tetragonal AgCu9Be5Si5Te20 [I-4] was studied in r²SCAN+rVV10, where its cell volume per atom equals 25.0 Å^3/atom.

a tetragonal MnGaGe(100) slab [P4/nmm] was studied in r2SCAN meta-GGA, where its E_vac − E_F equals 4.21 eV.

Within G₀W₀@r²SCAN, Tl3BaCdTa3O14 [R-3m] is found to have a computed electronic energy gap E_g in the G0W0 approximation of 2.11 eV.

Within r2SCAN meta-GGA, orthorhombic TlRh2O4 [Pmmn] is found to have a K_0 of 85 GPa.

Within r²SCANh, CuMg12BS14 [P1] is found to have a computed E_gap of 3.04 eV.

rhombohedral Li3Ta3O8 [R-3m] was studied in r2SCAN meta-GGA, where its cell volume per atom equals 11.2 Å^3/atom.

trigonal RbNd2PTe2 [P-3m1] was studied in HSE06 hybrid DFT (remark: 4f levels left out), where its computed minimum direct band gap equals 1.55 eV and its computed E_gap with SO coupling equals 0.48 eV.

brannerite-type MgV2O6 [C2/m] was studied in r²SCAN+U+rVV10, where its K_0 equals 96 GPa.

Within r²SCAN+rVV10, Ca3PbSnAs2Se2 [R-3m] is found to have a magnetic moment of 0.00 Bohr magnetons per atom.

Within r²SCAN+rVV10, monoclinic Ca3Cd2O5 [C2/m] is found to have a modulus of elasticity in shear of 71 GPa and a modulus of elasticity in tension of 180 GPa.

Within r²SCAN+U+rVV10, trigonal Ag2MnTeO6 [P-31c] is found to have a K_0 of 124 GPa.

Hf2N2Po [P21/m] was studied in r2SCAN meta-GGA, where its modulus of elasticity in shear equals 30 GPa and its modulus of elasticity in tension equals 83 GPa.

The H(i) defect in wurtzite BP was studied in r²SCAN+rVV10 (remark: may include the filling of a band), where its binding energy for single-H insertion equals -2.45 eV.

Within r2SCAN meta-GGA, trigonal Sr7ZnMn16F48 [P31m] is found to have a cell volume per atom of 15.2 Å^3/atom.

tetragonal Pt6SnTe [I4mm] was studied in r2SCAN meta-GGA, where its cell volume per atom equals 17.6 Å^3/atom.

Within r²SCAN+rVV10, monoclinic TlBa2F5 [Cm] is found to have a formation energy of -3.60 eV atom⁻¹.

tetragonal Ba5Sb2O2 [P4/mmm] was studied in r²SCAN+rVV10, where its cell volume per atom equals 33.1 Å^3/atom.

Within r2SCAN meta-GGA, a rhombohedral MgTiGe3O9(0001) slab [R-3] is found to have an ionisation energy of 5.88 eV.

a hexagonal La3Mg3Ni2Cu(21-30) slab [P-62m] (no spin) was studied in r2SCAN meta-GGA, where its E_surf equals 0.93 J m-2.

Within r2SCAN meta-GGA, the (112) surface of LiBeGaAs2 [P-4m2] is found to have an ionisation energy of 4.36 eV.

Within r2SCAN meta-GGA, a trigonal Li3Hf2ZrIr3Si3(0001) slab [P3m1] (remark: may be polar) is found to have an E_surf of 1.63 J m-2.

The (010) surface of CsBaAu2Al [Cmcm] was studied in r2SCAN meta-GGA, where its E_surf equals 0.04 J m-2.

orthorhombic Sr2Pa2O7 [Imma] was studied in r2SCAN meta-GGA, where its formation energy equals -3.68 eV atom⁻¹.

hexagonal KV3S6 [P-62m] was studied in r2SCAN meta-GGA, where its magnetic moment equals 0.00 Bohr magnetons per atom.

orthorhombic ordered Hf2In0.5Ga0.5N [Pmmn] was studied in r2SCAN meta-GGA, where its ρ_calc equals 11.96 g/cm^3, its formation energy ΔE_cp relative to the most competing phases equals 39 meV/atom, its E_coh equals 6.19 eV atom⁻¹ and its D(E_F) equals 0.32 per eV per atom.

Cu21Mn3Si3O12(PO4)5 [P1] was studied in r2SCAN meta-GGA, where its cell volume per atom equals 11.4 Å^3/atom.

hexagonal ReIr [P-6m2] was studied in r2SCAN meta-GGA, where its cell volume per atom equals 14.3 Å^3/atom.

Within r2SCAN meta-GGA, hexagonal BaAuAs [P6_3/mmc] is found to have a cell volume per atom of 27.6 Å^3/atom.

Within r2SCAN meta-GGA, Sc3AsSe2 [Immm] is found to have a ρ_calc of 4.97 g/cm^3, a formation energy ΔE_cp relative to the most competing phases of 6 meV/atom, an E_coh of 5.12 eV atom⁻¹ and a D(E_F) of 0.49 per eV per atom.

HfZrTiN3 [P3112] was studied in r2SCAN meta-GGA, where its ρ_calc equals 8.91 g/cm^3, its formation energy ΔE_cp relative to the most competing phases equals 70 meV/atom, its E_coh equals 7.07 eV atom⁻¹ and its D(E_F) equals 0.30 per eV per atom.

Within r2SCAN meta-GGA, the (010) surface of CuAu5In [P21/m] is found to have an E_surf of 0.81 J m-2.

In the lab, CaTe (B1, Fm-3m) shows a formation enthalpy of -263.6 kJ/mol (298.15 K). hexagonal CaTe [P6_3/mmc] was studied in r2SCAN meta-GGA, where its formation energy equals -1.89 eV atom⁻¹.